Computed values

1. C12H12NO2P [P2_1]: r2SCAN+rVV10 formation energy -0.2 eV atom⁻¹
2. RbCeNiSe3 [Cmcm]: HSE06 theoretical energy gap 1.2 eV
3. LaY4Sb5 [Immm]: r2SCAN+rVV10 volume 31 Å³/atom
4. CaPdP2O7 [Imma]: r2SCAN elastic stiffness constant C44 55.2 GPa, elastic stiffness constant C55 31.4 GPa, elastic stiffness constant C66 23.9 GPa
5. C17H10Br2F2N6 [P2_1/m]: r2SCAN+rVV10 electron effective mass mn* (density of states) 8.9 mₑ, effective density of states in the conduction band at 300 K 6.6e+20 cm^-3, energy separation to the next conduction band 0.00 eV, mh* 1.8 mₑ, hole density-of-states effective mass 2.8 mₑ, hole effective density of states (Nv) at 300 K 1.2e+20 cm^-3
6. KIn2NpCl6 [R3]: r2SCAN+rVV10 saturation magnetic polarisation Js 0.15 T
7. AgInGaBi [F-43m]: r2SCAN occupation n_4d per Ag atom 9.8, EF-referenced center of mass of the occupied Ag 4d partial DOS -5.09 eV, occupation n_5s per In atom 1.5, EF-referenced center of mass of the occupied In 5s partial DOS -4.77 eV, occupation n_5p per In atom 1.7, EF-referenced center of mass of the occupied In 5p partial DOS -4.03 eV
8. V6Rh5Pt [Immm]: r2SCAN elastic stiffness constant C44 131 GPa, elastic stiffness constant C55 181 GPa, elastic stiffness constant C66 133 GPa
9. VRuAu [P4/nmm], Ru-99 Mossbauer data: r2SCAN δ(Ru) relative to metallic Ru -0.14 mm/s, nuclear quadrupole coupling constant of ruthenium 0.21 mm/s, Ru-site Vzz 2.71 ×10²¹ V/m², Ru quadrupolar asymmetry parameter ηQ 0.00
10. TlMnNpCl6 [P-31c]: r2SCAN+U+rVV10 electron effective mass mn* (density of states) 16 mₑ, effective density of states in the conduction band at 300 K 1.5e+21 cm^-3, energy separation to the next conduction band of the same spin 0.00 eV, energy of the opposite-spin conduction band minimum above the CBM 0.79 eV, hole density-of-states effective mass 16 mₑ, hole effective density of states (Nv) at 300 K 1.6e+21 cm^-3
11. Cs3Cr2O8H [C2/m]: r2SCAN shifted to the HSE06 gap RI (long-wavelength limit) 1.84, high-frequency dielectric constant 3.40, refractive index n (λ = 589 nm) 1.90, Δn (long-wavelength limit) 0.111, Δn at 589 nm 0.122, Vd 21
12. AgAuAl2Te4 [I-4]: r2SCAN+rVV10 shifted to the HSE06 gap RI (long-wavelength limit) 2.91, high-frequency dielectric constant 8.44, refractive index n (λ = 589 nm) 3.37, Δn (long-wavelength limit) 0.042, Δn at 589 nm 0.080, direct-transition absorption onset at α = 1 × 10⁴ cm⁻¹ 1.79 eV
13. Cs2BaSnO4 [I-4]: r2SCAN+SOC r2SCAN Eg w/ SOC 3.26 eV
14. RbMg4Mn6O15 [Im-3m]: r2SCAN+U total magnetic moment per atom 0.8 Bohr magnetons per atom
15. CsCuTe [C2/m]: r2SCAN+rVV10 ⟨V_Bader⟩(Cs) 39.2 Å³, ⟨V_Bader⟩(Cu) 17.9 Å³, ⟨V_Bader⟩(Te) 45.4 Å³
16. CaMgGe [P4/nmm]: r2SCAN shifted to the HSE06 gap RI (long-wavelength limit) 3.91, high-frequency dielectric constant 15.3, refractive index n (λ = 589 nm) 5.41, Δn (long-wavelength limit) 0.104, Δn at 589 nm 0.375, direct-transition absorption onset at α = 1 × 10⁴ cm⁻¹ 0.66 eV
17. FeNi [Pmmn]: r2SCAN volume-normalized absorption cross section of a small nanosphere in water (400–700 nm) 14 μm²/μm³, volume-normalized absorption cross section of a small nanosphere in water (700–1350 nm) 4.8 μm²/μm³
18. CaZnGa [P-6m2]: r2SCAN density of states at the Fermi level 0.38 per eV per atom
19. Ca5Ag2Au [I4/mcm]: r2SCAN reflectance at 450 nm 64 %, reflectance at 550 nm 70 %, reflectance at 633 nm 73 %, reflectance at 650 nm 73 %
20. CeAsO3 [P21/m]: r2SCAN+U ratio of bulk modulus to shear modulus 2.76, speed of longitudinal sound waves 5.04 km s⁻¹, transverse speed of sound 2.49 km s⁻¹, Debye-averaged speed of sound 2.80 km s⁻¹, Debye characteristic temperature 347 K, minimum phonon thermal conductivity 0.97 W/(m K)
21. CrRh5Ir2 [I4/mmm]: r2SCAN size of the spin moment per chromium atom with spin-orbit interaction included 2.67 μ_B, size of the spin moment per rhodium atom with spin-orbit interaction included 0.20 μ_B, total spin moment (SOC included) 1.59 μB per formula unit
22. KAlGe2O6 [C2/c]: r2SCAN distance to the convex hull 81 meV/atom, E_coh 5.13 eV atom⁻¹, D_calc 3.49 g/cm³
23. MnAuSn [F-43m]: r2SCAN occupation n_3d per Mn atom 5.4, EF-referenced center of mass of the occupied Mn 3d partial DOS -3.36 eV, occupation n_5d per Au atom 9.6, EF-referenced center of mass of the occupied Au 5d partial DOS -5.56 eV, occupation n_5s per Sn atom 1.6, EF-referenced center of mass of the occupied Sn 5s partial DOS -7.53 eV
24. SrCa3IrO6 [C2]: r2SCAN occupation n_5d per Ir atom 6.7, barycentre of the filled part of the Ir 5d band referenced to the valence band edge Ev -3.67 eV, occupation n_2p per O atom 5.2, barycentre of the filled part of the O 2p band referenced to the valence band edge Ev -3.45 eV